polar o-phase HfO2 with Zr on 25% of cation sites, the dopants occupying neighbouring cation planes one after another, perpendicular to the Pca2_1 c axis, stress-free, Hf24Zr8O64 cell, uniform polarization reversal through the tetragonal structure; r2SCAN+rVV10; transition-state volume per cation: 33.31 Å^3; calculated band gap (at the transition state): 5.03 eV
the Σ43 (335)[1-10] symmetric tilt grain boundary in rock-salt ZrN; LAK + Landauer transport (remark: the same calculation in r2SCAN missed its lab check on pure metals' clean boundaries); specific resistance: 1.43 fΩ m²; mean reflection coefficient for electrons: 62.1 %; Landauer conductance per unit cross-sectional area: 0.4353 ×10¹⁵ S/m²
amorphous SiO2 with 4.1 OH per 100 Å² of surface, reaction O-H* + MoO2Cl2 → O-MoO2Cl* + HCl at a full inhibitor layer of dichlorodimethylsilane (bound by SiMe2Cl2 + H* → SiC2H6Cl* + HCl; 2.8 per nm²), less one molecule per cell,, 1.45 nm² cell, gas at 10 Pa; transition-state theory on HSE06-D3(BJ)//r2SCAN+rVV10 (remark: not checked against measurements; one patch of a glass that a learned potential made; the slab has a lower form; with estimated vibrations); Arrhenius activation energy of the surface reaction starting from the adsorbed state at 400 °C: 0.97 eV; log10 of the rate constant from the adsorbed state in s⁻¹ at 400 °C: 6.0; base-10 logarithm of the reverse rate coefficient in s⁻¹ at 400 °C: 9.1; log10 γ (γ = reaction probability per collision) at 400 °C: -5.6
zirconium trialuminide (Pm-3m, No. 221); RPBE + defect scattering theory (remark: not checked against measurements; this defect holds the excess only below a site fraction of about 8e-04 at 400 °C); dilute-limit residual resistivity increase per at.% of excess Zr, off-stoichiometry accommodated by vacancies on the Al sublattice: 19.9 μΩ cm
anatase cell of 12 TiO2 units in which bismuth replaces 2 of the titanium atoms and 1 oxygen atom is missing, lowest arrangement found, stress-free, space group P1; r2SCAN+rVV10 (remark: not checked against measurements; the anatase cell is partly reconstructed); smallest of the lattice parameters a, b and c: 3.540 angstrom; intermediate unit-cell dimension: 3.656 angstrom; length of the longest cell axis: 11.280 angstrom; unit-cell volume per formula unit (V/Z): 36.36 Å^3; max. displacement from ideal site: 1.09 angstrom
amorphous In-Ga-Zn oxide (In:Ga:Zn = 5:1:3), O atom (bonded to 1 In and 3 Zn at 1.91 to 2.35 Å), defect-free, quenched sample 2; HSE06 on r2SCAN geometries (remark: such values missed their lab check; a learned potential made the glass); ¹⁷O quadrupolar coupling constant C_Q: -1.77 MHz
w-ZnO(0001) capacitor (Au(111) electrodes, shorted, V = 0), 8 cation planes thick, fcc Au strained to fit the film, abrupt single-domain model, at the interface that the polarization points away from; r2SCAN+rVV10 (remark: not checked against measurements; an electrode reconstructed); interfacial O–Au contact density (O in the film, Au in the electrode): 11.1 per nm²; min. contact length (film O to electrode Au): 2.35 angstrom; average O(film)–Au(electrode) bond length: 2.38 angstrom; interfacial Zn–Au contact density (Zn in the film, Au in the electrode): 3.7 per nm²; min. contact length (film Zn to electrode Au): 2.89 angstrom; average Zn(film)–Au(electrode) bond length: 2.89 angstrom
amorphous In-Ga-Zn oxide (In:Ga:Zn = 1:4:1), O atom (bonded to 2 In and 1 Ga; 3.02 Å from the defect) at interstitial H (charge -1; as H on metal; nearest metals In at 1.9 Å, In at 2.0 Å, Zn at 2.8 Å, In at 2.9 Å and Ga at 3.2 Å); LAK on r2SCAN geometries (remark: such values missed their lab check; a learned potential made the glass; usually not the lowest form at this charge; the sign means little, as η is near 1); ¹⁷O quadrupolar coupling constant C_Q: -4.92 MHz
the gas-phase reaction BiMe2(tBu) → BiMe2 + tBu; PBE0-D3(BJ) (remark: not checked against measurements); bond dissociation enthalpy at 298 K: 171.0 kJ mol⁻¹; ΔS of reaction at T = 298 K and p = 1 bar: 193 J/(mol K)
Ti(CH3CH(CH2)CH3)F3 adsorbed on Al-terminated γ-TiAl(110); rev-vdW-DF2; adsorbate net charge from Bader charge analysis: -1.88 e; ΔWF on adsorption, 1.37 nm² per adsorbate: -0.20 eV; highest harmonic wavenumber of the adsorbate: 3032 cm^-1
gas-phase dissociative ionization e⁻ + Si(OH)2(OEt)2 → Si(OH)2(OEt) + OEt⁺ (rearranged) + 2 e⁻; PBE0-D3(BJ)//ωB97X-D3(BJ) (remark: not checked against measurements); thermodynamic threshold (T = 0 K): 11.38 eV
pristine NiAl(110), surface Al atom (bonded to 6 Ni and 2 Al, and to 2 F of the adsorbate; 0.2 Å above the adsorbate-free surface's top heavy atom) beside reacted XeF2 (split into Xe (with no bond to the surface) and 2 × F (on Al)), coverage 1.08 per nm²; r2SCAN on r2SCAN+rVV10 geometries (remark: other products may be lower); Al Bader charge (ground state): 1.98 e; atoms-in-molecules (AIM) charge on Al with the core vacancy present and its charge counted: 0.98 e
O vacancy with Mg in place of Hf beside it near the interface of amorphous HfO2 on amorphous InGaZnO4, 0.0 Å into the amorphous HfO2 from interface 1; HSE06 (remark: one site in one model; this method missed its lab check); 115In isotropic hyperfine interaction at the main spin-bearing atom, charge state -1: 6910.1 MHz
NiO⁺ + Br + 2e⁻ channel in electron ionization of gaseous NiOBr; CCSD(T)//ωB97X-D3(BJ) (remark: not checked against measurements); thermodynamic threshold (T = 0 K): 11.95 eV
amorphous indium gallium zinc oxide with an atomic ratio of In:Ga:Zn = 1:3:6, O vacancy holding one H (charge 0; as H on metal; the missing O was bonded to 2 Ga and 1 Zn; nearest metals Ga at 1.8 Å, Zn at 2.0 Å, Ga at 2.4 Å, Zn at 2.5 Å and Zn at 3.1 Å); HSE06 (remark: not checked against measurements; a learned potential made the glass; it may ionize in a larger cell); energy with respect to the mean of the two adjacent charge states (positive means this state is never stable): 0.70 eV
Si28B6P4O75 glass (a borophosphosilicate with Si, B and P in the atomic proportions 14:3:2), reaction Si-O + NH3 → Si-NH2 + H-O of one molecule with one Si-O bond, at one 1.61 Å bond picked as typical, with the attacked Si bonded to 4 O, and the leaving O to 2 Si at an angle of 139° to the bond; rev-vdW-DF2 on r2SCAN+rVV10 geometries (remark: barely checked against measurements; the glass is a bond-switching model; probably about 0.2 eV too low, to judge by coupled cluster on molecules; a higher saddle may lie on the way); transition-state energy relative to the gas-phase molecule and pristine glass: 1.34 eV; activation energy relative to the molecule's lowest-energy state next to the bond: 1.80 eV
the transition state in the aqueous cleavage of the Ta-N bond of TaO(OH)2-NHTaO(OH)2 (a cluster model of the oxidised surface of a nitride of Ta) by water, 3 further explicit waters, in pure water, hydrolysis; at this point: Ta-N breaks; B3LYP-D4/C-PCM; Ta(central)–N(leaving) bond length: 3.440 angstrom; abs(ν_imag): 80 cm^-1
adsorbed layer of fluorine atoms on the Si termination of TiSi(210) (lattice constants a > c > b), 0.97 nm² cell; rev-vdW-DF2; work function for an areal density of 1.0 adsorbates per nm²: 5.04 eV; average net Bader charge on each adsorbate at 1.0 nm^-2: -0.64 e; work function for an areal density of 4.1 adsorbates per nm²: 6.20 eV; average net Bader charge on each adsorbate at 4.1 nm^-2: -0.62 e
PtAl2 (Fm-3m), (100) surface, fluorite-type structure, 17.7 Å slab, relaxed in the 1×1 cell, cut between atomic planes 1.47 Å apart, with Pt outermost on one side and Al on the other, on the side cut with Pt outermost, for the outermost Pt atom; r²SCAN; outward displacement from the ideal bulk position: -0.18 angstrom; displacement parallel to the surface from the ideal bulk site: 0.00 angstrom; net Bader charge: -2.04 e; nearest Pt–Al separation: 2.462 angstrom
Nb substituting for Hf in amorphous HfO2 sandwiched between Ru(0001) electrodes, 2.5 Å from the electrode's outer plane at interface 1, at a site bonded to 5 O + 3 Ru, 10.5×10¹³ per cm²; HSE06 (remark: one site in one model; run without spin; a hybrid's energy for a metal is a doubtful reference; not checked against measurements); formation energy at the electrode's Fermi level (against bcc Nb and hcp Hf): 2.44 eV
O-deficient, Sc-doped monoclinic ZrO2 (P21/c), 6.25% of cation sites holding Sc and 1.56% of O sites empty for charge neutrality, clamped to the polar phase's (111) plane at 0% biaxial strain, in its own lowest orientation, one quasi-random Zr30Sc2O63 cell; r2SCAN+rVV10 (remark: the monoclinic phase is strongly distorted); effective number of nearest neighbors of Sc: 5.8; average first-shell bond length of Sc: 2.119 angstrom; effective number of nearest neighbors of Zr: 6.2; average first-shell bond length of Zr: 2.130 angstrom; effective number of nearest neighbors of O: 3.2; average first-shell bond length of O: 2.132 angstrom
fluorine–tantalum neutral-atom pair in isolation, lowest electronic state found, classical scattering by the repulsive part of the potential, by centre-of-mass energy; scalar-relativistic CCSD(T) (remark: not checked against measurements); momentum-transfer cross section at 100 eV: 2.89 Å²; momentum-transfer cross section at 300 eV: 1.80 Å²; momentum-transfer cross section at 1000 eV: 0.962 Å²; momentum-transfer cross section at 3000 eV: 0.475 Å²
aqueous Si(OSiH3)(OH)2-OSiH3 + H2SO4 reaction (Si–O cleavage, SiO2 cluster model), 3 further explicit waters, etchant at 1 mol/L, its parts already together, associative path; ωB97M-V/SMD//B3LYP-D4 (remark: this method missed its lab check); maximum Gibbs energy rise from the reactants or any minimum to a later transition state at 25 °C: 70.3 kJ mol⁻¹; log10 k (Eyring, per bond, k in s⁻¹, 25 °C, 1 M preassociated etchant): 0.5
Pt_Co in CoAl(110) (Al/Co-terminated, site depth 0.2 Å); BEEF-vdW on rescaled rev-vdW-DF2 geometries (remark: the same calculation in rev-vdW-DF2 missed its lab check on pure metals); substitution energy of Pt for Co relative to solid Pt and ferromagnetic bulk Co: -1.54 eV; energy change on moving the impurity to this site from an equivalent site 4.1 Å below the surface: -1.06 eV
hydrated C3H11N2⁺ ion in solution, singlet, protonated at amine N; ligand, in any protonation state: 1,3-diaminopropane; ωB97M-V/SMD//B3LYP-D4 with no outer waters; IAO charge on the most negative donor atom: -0.69 e; IAO charge on the most positive H: 0.377 e
HfO2:Sn (Pca2₁, Sn on 6.25% of cation sites), (001) film at -2% biaxial strain, one quasi-random Hf30Sn2O64 cell; r²SCAN (remark: not checked against measurements); ⟨ε^S⟩, static relative permittivity: 19.9; clamped out-of-plane dielectric constant of the film (static): 21.1; direction-averaged optical permittivity: 4.71; εa at fixed strain (static, long axis): 17.7; clamped static relative permittivity along b: 20.8; static dielectric constant parallel to the polarization axis c at constant strain: 21.1
amorphous InGaZnO4, In atom (bonded to 6 O; 2.96 Å from the defect) at an O vacancy holding two H (charge +2; as one H on metal and a hydroxyl; the missing O was bonded to 2 In, 1 Ga and 1 Zn; nearest metals In at 2.0 Å, Zn at 2.1 Å, Ga at 2.3 Å, In at 2.8 Å and Zn at 3.2 Å); r²SCAN (remark: not checked against measurements; a learned potential made the glass; without the cell's charged background, about 0.2 eV higher per unit of positive charge; with the core hole its sign may differ); initial-state contribution to the In 1s binding energy shift from the average over In atoms in the defect-free film: 0.17 eV; initial-state In 1s core-level binding energy shift relative to the same atom in the defect-free structure: 0.13 eV
organosilicate glass (SiCOH) with 25% of its bridges as Si-CH2-Si (Si32C16O48H32 model), one CO molecule, at one cell's bottleneck, in a ring of 8 Si, 2 C and 6 O atoms, centred 1.32 Å from the nearest atom of the undisturbed glass, closest contact O to H 2.35 Å; PBE0-D3(BJ) on r2SCAN+rVV10 geometries (remark: not checked against measurements; the glass is a bond-switching model; the top is approximate, as no saddle converged); bottleneck energy of the easiest permeation path through the glass, relative to the permeant in vacuum: 0.51 eV; diffusion barrier (highest point on the lowest-barrier path through the glass, relative to the lowest-energy site): 0.83 eV
amorphous indium gallium zinc oxide with an atomic ratio of In:Ga:Zn = 2:3:1, Ga atom (bonded to 4 O; 3.88 Å from the defect) at interstitial H (charge -1; as a hydroxyl; nearest metals Zn at 2.5 Å, Ga at 2.5 Å, Ga at 2.6 Å, Ga at 2.8 Å and Ga at 3.2 Å); r²SCAN (remark: not checked against measurements; a learned potential made the glass; metals trap two of the electrons, and in HSE06 such forms are almost never as stable as charge +1; without the cell's charged background, about 0.2 eV higher per unit of positive charge; with the core hole its sign may differ); initial-state contribution to the Ga 1s binding energy shift from the average over Ga atoms in the defect-free film: 0.20 eV; initial-state Ga 1s core-level binding energy shift relative to the same atom in the defect-free structure: 0.21 eV
gaseous CoCp(NH3), name: ammine(cyclopentadienyl)cobalt; B2GP-PLYP-D3(BJ)//ωB97X-D3(BJ) (remark: not checked against measurements; a structure keeps a stray imaginary mode; the ion is at best metastable); anion vertical detachment energy (anion consists of loosely bound fragments): 1.17 eV
amorphous HfO2 on amorphous In3GaZn2O8, In atom (bonded to 5 O at 2.06 to 2.20 Å; 2.6 Å from the defect's centre; 3.2 Å into the amorphous In3GaZn2O8 from the interface) at N on O's site with added H (charge +3; spin moment 1 μB; 1.8 Å into the amorphous In3GaZn2O8 from the interface) in a stack; PBEsol ΔSCF on HSE06 geometries (remark: atoms' shifts narrowly missed their lab check; one small model of the interface; the mean of any spin-split line; includes a wider rearrangement of the stack; atoms move off their sites; a lower structure may be missing); defect-induced shift in the In 3d binding energy of the same atom: 0.66 eV
Mo(111) with adsorbed BHOC(CH3)(CHC(CH3)(O)); optB88-vdW//rev-vdW-DF2 (remark: the same calculation in rev-vdW-DF2 missed its lab check); formation energy (gas-phase reference states: BH3, H2O, CH4, H2): 0.76 eV